## hexagonal Mg2Cu3Ge in No. 194, Fe on the Cu site (Fe_Cu), 1 in 18
SevenNet-0 (machine-learned potential) results
substitutional energy: 0.46 eV

## alpha-vanadium pentoxide, As on the O site (As_O) (2-fold site), 1 in 20
SCAN+rVV10 results
remark: doubtful: it includes the strain energy of another functional's geometry
substitutional energy: 2.29 eV

## In5AlP4Sb2 in P1, Ge substituting for P (site 2 of 4), 1 in 8
HSE06 hybrid DFT results
substitutional energy: 1.54 eV

## pyrochlore gadolinium stannate, Si on the O site (Si_O) (next to 4 Gd), 1 in 28
r2SCAN meta-GGA results
substitutional energy: 13.21 eV

## Ba2BiTaO6 in C2/m, Ni substituting for Bi, 1 in 4
DFT (PBEsol) results
substitutional energy: 2.09 eV

## NiIn6 in P4/mmm, Al substituting for In (site 3 of 3), 1 in 24
PET-OMAD-S (machine-learned potential) results
remark: doubtful: the cells may differ in a second way, such as a distortion that only some of them made, so their differences needn't come from the stated change
substitutional energy: 0.06 eV

## trigonal TiVInC in No. 164, Zn on the In site (Zn_In), 1 in 8
DFT (PBEsol) results
substitutional energy: 0.20 eV

## Sr2Pd3 in C2/c, Ba substituting for Sr, 1 in 12
r2SCAN meta-GGA results
substitutional energy: 0.10 eV

## hexagonal yttrium oxide in No. 164, W on the Y site (W_Y), 1 in 18
r2SCAN meta-GGA results
substitutional energy: 7.25 eV

## cubic In3Te4 in No. 215, Pb on the In site (Pb_In), 1 in 12
r2SCAN+D3(BJ) results
remark: doubtful: it includes the strain energy of another functional's geometry
substitutional energy: -0.20 eV

## monoclinic tantalum tetratelluride in No. 15, Sc on the Ta site (Sc_Ta), 1 in 6
r2SCAN+SOC results
remark: doubtful: it includes the strain energy of another functional's geometry
substitutional energy: -2.22 eV

## tetragonal MoCu in No. 123, W on the Mo site (W_Mo), 1 in 16
r2SCAN+rVV10 results
substitutional energy: 0.30 eV

## WPt6In in P4/mmm, Cd substituting for In, 1 in 4
HSE06 hybrid DFT results
substitutional energy: 0.19 eV

## rhombohedral PtSSe in No. 166, vanadium on the Pt site, 1 in 8
rVV10 results
substitutional energy: -0.65 eV

## tetragonal germanium nitride in No. 141, Mo on the Ge site (Mo_Ge) (6-fold site), 1 in 12
r2SCAN+rVV10 results
substitutional energy: 0.94 eV

## monoclinic GaAl6P6Sb in No. 8, Hg on the Al site (Hg_Al) (site 4 of 6), 1 in 18
SevenNet-0 (machine-learned potential) results
substitutional energy: 0.88 eV

## trigonal WMoSeTe3 in No. 156, Bi on the Mo site (Bi_Mo) (site 1 of 2), 1 in 6
DFT-LDA results
remark: doubtful: it includes the strain energy of another functional's geometry
substitutional energy: 3.71 eV

## tetragonal Sc12InAl3 in No. 123, Ge on the Al site (Ge_Al) (site 2 of 2), 1 in 6
DFT (PBEsol) results
substitutional energy: -0.72 eV

## monoclinic Y3Mn2Ni7 in No. 12, Co on the Mn site (Co_Mn), 1 in 6
SevenNet-0 (machine-learned potential) results
substitutional energy: -0.16 eV

## Ba2CuO3 in Immm, Co substituting for Cu, 1 in 5
HSE06 hybrid DFT results
remark: doubtful: it includes the strain energy of another functional's geometry
substitutional energy: -2.50 eV

## triclinic K2PbSeTe in No. 2, Au on the Pb site (Au_Pb), 1 in 6
MACE-MPA-0 (machine-learned potential) results
substitutional energy: 0.45 eV

## rock salt scandium monoselenide in No. 225, C on the Se site (C_Se), 1 in 16
HSE06 hybrid DFT results
substitutional energy: 0.88 eV

## monoclinic HfZr3S6 in No. 12, Te on the S site (Te_S) (site 2 of 2), 1 in 18
HSE06 hybrid DFT results
remark: doubtful: the cells may differ in a second way, such as a distortion that only some of them made, so their differences needn't come from the stated change
substitutional energy: 1.39 eV

## cubic MgIrCuAl in No. 216, Pd on the Ir site (Pd_Ir), 1 in 8
DFT-LDA results
remark: doubtful: it includes the strain energy of another functional's geometry
substitutional energy: -0.21 eV